| compound | symmetry | system | method | calculated energy band gap [eV] | observed |
|---|---|---|---|---|---|
| monoclinic Sc$_5$InN$_6$ | #10 | +1% uniaxial deformation along [010] | r²SCAN | 0.89 | - |
| tetragonal ZrVN$_2$ | #123 | - | HSE06 | 0.00 | - |
| monoclinic Ga$_7$P$_4$Sb$_3$ | #8 | under biaxial strain of -1.5% in the (001) plane | TASK | 1.10 | - |
| orthorhombic Sr$_2$BiNbO$_6$ | #25 | - | PBE | 1.28 | - |
| trigonal Cd$_3$S$_2$Se | #156 | - | HSE06@PBE | 1.53 | - |
| orthorhombic SnPbZrTiO$_6$ | #44 | ε$_{biax}$ = +2.4% in the (001) plane, all other strains zero | PBEsol | 1.61 | - |
| monoclinic Zr$_2$SnPtS$_8$ | #12 | C2/m-ordered, unlike-pair fraction 67% | PBEsol0 | 2.02 | - |
| trigonal LaAgOSe | #156 | - | WC | 0.00 | - |
| cubic CaZrO3 | Pm-3m | on the lattice of SrZrO3 | HSE06@PBE | 5.11 | - |
| trigonal SiGe | #156 | at p = 3 GPa | LDA (VWN) | 0.32 | Si0.5Ge0.5 (alloy, amorphous): optical gap = 1.43 eV (film, hydrogenated a-Si,Ge:H, about 50 at.% Ge, magnetron sputtered, Tauc plot) |
| calcite-type AlBO$_3$ | #167 | - | GW (G₀W₀@PBE) | 8.54 | - |
| lithium niobite (LiNbO$_2$) | - | under biaxial strain of +2% in the (0001) plane | LDA | 1.52 | - |
| rhombohedral MoSeTe | #160 | - | WC | 0.54 | - |
| HfTi3O8 | Cmmm | -0.5% biaxial strain in the (001) plane | PBE | 2.03 | - |
| tetragonal Ag$_6$ZnTl | #123 | - | LDA | 0.00 | - |
| tetragonal KLaTi$_2$O$_6$ | #121 | under biaxial strain of +3% in the (001) plane | LAK | 2.37 | - |